Simulation summary

When kotulskite (PdTe) (P6₃/mmc) (uniaxially strained by -0.75% along [0001]) is calculated with PBEsol, the lowest zone-centre optic mode frequency (negative when imaginary) is 73.79 cm⁻¹.